Computed values

We ran rVV10 on C12H4I4O2S4 (P-1) (pressure: 3 GPa) (remark: without LO-TO splitting) and found that its top optical phonon is 3167 cm-1.
When the Fe-Pt-Cu compound FePtCu2 (I-4m2) is calculated with LDA (remark: without LO-TO splitting), the top optical phonon is 256 cm-1.
When the Co-Al compound Co2Al (P6_3/mmc) is calculated with MACE-MPA-0 (machine-learned potential) (remark: without LO-TO splitting), the top optical phonon is 357 cm-1.
When ScPt5Sn2 (I4/mmm) is calculated with PET-OMAD-S (machine-learned potential) (remark: without LO-TO splitting), the top optical phonon is 236 cm-1.
We ran PBEsol on Rb2ScSbS4 (P2/m) (remark: without LO-TO splitting) and found that its top optical phonon is 286 cm-1.
When a sheet of ordered W0.5Mo0.5S1.5Se0.5 (in-plane uniaxial ε = -1%, ⊥ shortest lattice translation) is calculated with PET-OMat-S (machine-learned potential) (remark: without LO-TO splitting), the top optical phonon is 431 cm-1.
When the Ru-Ni-Ga compound RuNi2Ga (P4/mmm) is calculated with MACE-MPA-0 (machine-learned potential) (remark: without LO-TO splitting), the top optical phonon is 228 cm-1.
When C22H15I2O6P (P1) is calculated with SevenNet-0+D3(BJ) (machine-learned potential) (remark: without LO-TO splitting), the top optical phonon is 3217 cm-1.
We ran PET-OMat-S (machine-learned potential) on the Re-Pt-Ni compound Re3Pt12Ni (P4/mmm) (remark: without LO-TO splitting) and found that its top optical phonon is 184 cm-1.
When AsInO4 (P2_1/c) is calculated with PBEsol (remark: without LO-TO splitting), the top optical phonon is 750 cm-1.
We ran MACE-MPA-0 (machine-learned potential) on ordered InAlAs0.5P2.5 (I-4m2) (remark: doubtful: it relaxed to a cell whose proportions differ from the given one's by over 8%; without LO-TO splitting) and found that its top optical phonon is 398 cm-1.
When Na2YBiO4 (sodium yttrium bismuth oxide) (P2/m) is calculated with MACE-MPA-0 (machine-learned potential) (remark: without LO-TO splitting), the top optical phonon is 461 cm-1.